trigonal Sn₃CGe₂ (space group P3m1, trigonal) / PET-OMat-S (machine-learned potential) (remark: without LO-TO splitting) / highest-frequency Γ mode without LO–TO splitting 494 cm⁻¹
trigonal Ta₄WN₄Cl₄ (space group P3m1, trigonal), external pressure of 6 GPa / vdW-DF-cx / density of states N(E) averaged over approximately EF ± 0.4 eV 0.466 states/eV per atom
stannous iodide, sheet / PBE0@PBE / theoretical band-gap energy 3.4 eV
trigonal YbSiCO (space group P3m1, trigonal) / PBEsol / density of states N(E) averaged over approximately EF ± 0.2 eV 0.785 states/eV per atom
rhombohedral CoNiO₂ (space group R3̄m, rhombohedral), -3.6% (0001) biaxial strain / PBE / total magnetic moment per atom 0.2 μB per atom
matlockite-type BaFI / PBEsol+D3(BJ) (remark: doubtful) / direction-averaged hole mass mh (harmonic mean) 0.861 mₑ
trigonal Co₅Al₂Cu (space group P3m1, trigonal) / LDA / volume 11 A^3/atom
Ga2AlN2P (space group P3m1), -0.75% biaxial strain in the (0001) plane / PBE / density of states N(E) averaged over approximately EF ± 0.4 eV 0.071 states/eV per atom / E_strained − E_unstrained 1.339 meV per atom / average in-plane stress (σxx + σyy)/2 (tensile > 0) -1.981 GPa
hexagonal NbRuN₂ (space group P6̄, hexagonal) / SevenNet-l3i5 (machine-learned potential) / volume 11 A^3/atom
monoclinic Mg₄Zn₃O₇ (space group Cm, monoclinic) / PBEsol / electron effective mass 0.28 mₑ
ZrTaNb4N6 (space group C2/m), +1% biaxial strain in the (100) plane / PET-OMat-S (machine-learned potential) / volume 11 A^3/atom
tetragonal ScGeSbTe₄ (space group I4̄m2, tetragonal) / r2SCAN / theoretical band-gap energy 0.0 eV